DFT results

crystal	system	theory	remark	result
cleavage of the WCl$_5$–Cl bond in gas-phase WCl$_6$	-	ωB97M-V//ωB97X-D3(BJ)	not checked against measurements	BDE(0 K) 1.86 eV
cleavage of the MoOF$_2$–O bond in gas-phase MoO$_2$F$_2$	-	r2SCAN-D4//ωB97X-D3(BJ)	not checked against measurements	BDE(0 K) 6.68 eV
Si dangling bond back-bonded to two Si and one O near the Al$_2$O$_3$/Si(001) interface	0.6 Å into the Si from interface 2, the lower (001) face of Si against Al2O3, total charge 0, reaction: Si• + H2O → Si-OH + H	HSE	one path at one site in one model; the molecule starts bonded to another atom; the released atom ends up bonded, not free; an end point may not be fully relaxed; not checked against measurements	E$_{IS}$ relative to neutral DB + H$_2$O(g) -0.89 eV
gas-phase reaction MoH2Cp2 + cyclo[OSiH2OSiH2OSiH2] → MoH(OSiH2OSiH2OSiH3)Cp2	second reactant: a molecular model of a siloxane ring of three Si; surface modeled: silica	transition-state theory with Eckart tunneling on PW6B95-D3(BJ)//ωB97X-D3(BJ)	not checked against measurements; part of the path wasn't followed, so the barrier may be higher	log10 of the bimolecular rate constant in cm³/(molecule·s) at 100 °C (high-pressure limit) -41.1; log10 of the bimolecular rate constant in cm³/(molecule·s) at 200 °C (high-pressure limit) -35.6; log10 of the bimolecular rate constant in cm³/(molecule·s) at 300 °C (high-pressure limit) -32.0; log10 of the bimolecular rate constant in cm³/(molecule·s) at 400 °C (high-pressure limit) -29.4
electron-induced loss of a singly charged hydrogen cation from gas-phase Ge$_2$H$_6$ leaving neutral GeH$_2$(GeH$_3$) and 2 free electrons	-	PBE0-D3(BJ)//ωB97X-D3(BJ)	not checked against measurements	thermochemical threshold at 0 K 16.99 eV
surface-fluorinated α-Al$_2$O$_3$(0001), 15.3 F nm⁻²	reaction Al* + F* + CH4(g) → Al(CH3)* + HF(g) at a top Al atom (originally bonded to 3 O and 3 F), 1.37 nm² supercell	rev-vdW-DF2//r2SCAN+rVV10	not checked against measurements	energy change on ligand uptake 2.86 eV
Mo(NH$_2$)Cl$_5$ on Mo/N-terminated β-Mo$_2$N(001)	-	RPBE//rev-vdW-DF2	the same calculation in rev-vdW-DF2 missed its lab check	formation energy taking Mo(s), HCl(g), NH$_3$(g) and H$_2$(g) as the reference states -3.76 eV
C$_2$H$_2$ on Si-terminated MnP-type RhSi(011), axes b < a < c	-	r2SCAN+rVV10//rev-vdW-DF2	the same calculation in rev-vdW-DF2 missed its lab check	adsorption energy E$_{ads}$ (negative = bound) -2.40 eV; ΔE$_{form}$ (ref. CH$_4$(g) and H$_2$(g)) 2.51 eV
amorphous In-Zn oxide (In:Zn = 1:2)	O atom (neighbours Zn at 2.04 Å (which has 4 O), In at 2.13 Å (4 O), In at 2.22 Å (6 O), In at 2.31 Å (6 O); 2.98 Å from the defect) at an O vacancy (charge +1; the missing O was bonded to 4 In; nearest metals In at 1.9 Å, In at 2.1 Å, In at 2.5 Å, Zn at 2.9 Å and In at 2.9 Å)	r²SCAN	not checked against measurements; a learned potential made the glass; it may ionize in a larger cell; this form is never the stable one in HSE06	contact hyperfine parameter for O-17 -61.2 MHz; principal value of A(¹⁷O) with the smallest magnitude -48.2 MHz; principal value of A(¹⁷O) with the second-largest magnitude -48.7 MHz; ¹⁷O hyperfine principal value (largest in magnitude) -86.6 MHz
C diffusion into the Al-terminated θ-CuAl$_2$(001) surface	1.4 carbon atoms nm⁻², surface to subsurface (depth ≤ 2.15 Å), most stable site in each region	rev-vdW-DF2 + harmonic transition-state theory	not checked against measurements	log10 of the rate coefficient in 1/s at 200 °C 0.4; log10 of the rate coefficient in 1/s at 300 °C 2.6; log10 of the rate coefficient in 1/s at 400 °C 4.2
interstitial N in a stack of orthorhombic Hf0.5Zr0.5O2 between W(001) electrodes with 6.0 more O per nm²	site: outer electrode plane at interface 1, sheet concentration: 7.5×10¹³/cm²	HSE	one site in one model	Bader charge of the N atom -1.53 e
CO(ads) → C(ads) + O(ads) on Al$_3$Sc(111) with Al/Sc termination	-	optB88-vdW//rev-vdW-DF2	the same calculation in rev-vdW-DF2 missed its lab check; no saddle, as the path falls straight to the products	maximum energy along the proposed reaction path, relative to the adsorbed reactant 0.38 eV; barrier along the proposed path, relative to the gas-phase reactant -0.79 eV
thermal AB-cycle ALD of WSi$_2$ (A = W(C$_6$H$_6$)$_2$, B = Si$_2$H$_6$) on Si-terminated tetragonal WSi$_2$(112)	doses: 10 Pa for 2 s then 100 Pa for 10 s, with 5 s purges	a mean-field microkinetic model on rev-vdW-DF2 (worse than guessing on published processes)	this model missed its lab check; the model has no sink for the precursor's carbon, so any that stays limits growth; saturation is unsure, as dense layers rebuild the surface; no growth of WSi2, with solid SiC favoured; that may be false, as this functional puts deposition too far uphill; the lack of growth may be false, as a ligand can't leave in the model	net per-cycle Si growth at 100 °C 0.00 atoms/nm²; net per-cycle W growth at 100 °C 0.00 atoms/nm²; net per-cycle Si growth at 200 °C 0.00 atoms/nm²; net per-cycle W growth at 200 °C 0.00 atoms/nm²
an isolated pair of neutral Be and Rh atoms	lowest electronic state found	scalar-relativistic r2SCAN	-	highest occupied one-electron energy level at an internuclear separation of 0.9 Å -3.78 eV; highest occupied one-electron energy level at an internuclear separation of 1 Å -4.31 eV; highest occupied one-electron energy level at an internuclear separation of 1.1 Å -4.85 eV; highest occupied one-electron energy level at an internuclear separation of 1.2 Å -4.57 eV; highest occupied one-electron energy level at an internuclear separation of 1.3 Å -5.47 eV; highest occupied one-electron energy level at an internuclear separation of 1.4 Å -5.48 eV
amorphous In-Ga-Zn oxide (In:Ga:Zn = 1:2:1)	O atom (bonded to 3 Ga; 2.50 Å from the defect) at an O vacancy (charge +2; the missing O was bonded to 2 Ga and 1 Zn; nearest metals Zn at 2.2 Å, Ga at 2.3 Å, Ga at 2.3 Å, Ga at 3.0 Å and Ga at 3.2 Å)	LAK on r2SCAN geometries	such values missed their lab check; a learned potential made the glass	C_Q(¹⁷O) 5.96 MHz
cleavage of hydrogen from surface-bound CH$_3$CH, with CH$_3$C and H both staying adsorbed, on Al$_3$Ti(110) terminated by aluminum	-	r2SCAN+rVV10//rev-vdW-DF2	the same calculation in rev-vdW-DF2 missed its lab check	E$_a$ from the adsorbed reactant 0.53 eV